Simulation summary

When ordered PbZr0.5Ti0.5O3 [R3m] is calculated with r2SCAN+rVV10 (remark: doubtful: it includes the strain energy of another functional's geometry), the E_form is -2.74 eV atom⁻¹.

When TaIrO4 [P21/c] (at 15 GPa) is calculated with r2SCAN+D3(BJ)-ATM, the average electron effective mass is 0.84 m₀.